Simulation summary

crystal & space group & case & functional & remark & ¹¹⁵In isotropic hyperfine constant [MHz] & axial component of the ¹¹⁵In hyperfine tensor, (A∥ − a$_{iso}$)/2 [MHz] \\
\hline
rutile SnO2 & P42/mnm & In on Sn's site next to In on Sn's site, charge +1, spin 3/2, about C1 symmetry, nucleus: In with 6 O at 2.06 to 2.29 Å, part of the defect, 2.22 Å from the atom with the most spin & DD-PBE0 on HSE06 geometries & a lower, rearranged state exists; a state with opposed spins is lower; the ground state is unsure; the isotropic part lacks core polarization & -39.1 & -0.62 \\
baddeleyite-type hafnium dioxide & - & fluorine-indium pair (F$_{\mathrm{O}}$–In$_{\mathrm{Hf}}$), charge -1, spin 1/2, on the O site with 3 Hf at a mean 2.08 Å, about C1 symmetry, nucleus: In with 6 O at 2.16 to 2.41 Å and 1 F at 2.28 Å, part of the defect and with the most spin & PBEsol on HSE06 geometries & this charge is never the stable one; the isotropic part lacks core polarization & 11201 & 9.77 \\
bixbyite indium sesquioxide & - & indium-site iridium (Ir$_{\mathrm{In}}$), charge +1, spin 1/2, on the In site with 6 O at a mean 2.18 Å, about Ci symmetry, nucleus: In with 6 O at 2.13 to 2.24 Å, 3.35 Å from the atom with the most spin, mean of 2 alike & DD-PBE0 on HSE06 geometries & the isotropic part lacks core polarization & -16.2 & 0.32 \\
indium(III) phosphide & - & vacancy-hydrogen pair (Va$_{\mathrm{P}}$–H$_{\mathrm{i}}$), charge +1, spin 1/2, about Cs symmetry, nucleus: In with 3 P at 2.56 to 2.60 Å, with the most spin & PBEsol on HSE06 geometries & this charge is never the stable one; the isotropic part lacks core polarization & 2290 & 101 \\
wurtzite GaN & P63mc & In on Ga's site next to Zn on Ga's site, charge 0, spin 1/2, about Cs symmetry, nucleus: In with 4 N at 2.10 to 2.12 Å, part of the defect, 5.0 Å from the atom with the most spin & HSE06 & the isotropic part lacks core polarization & -100 & 9.04 \\
monoclinic IGZO & P2/m & lithium-tungsten pair (Li$_{\mathrm{Zn}}$–W$_{\mathrm{In}}$), Ga and Zn ordered in rows, charge 0, spin 1, on the In site with 6 O at a mean 2.19 Å, about C1 symmetry, nucleus: In with 6 O at 2.14 to 2.23 Å, 3.33 Å from the atom with the most spin, mean of 2 alike & r2SCAN on HSE06 geometries & sensitive to the k-mesh; the isotropic part lacks core polarization & 295 & 2.49 \\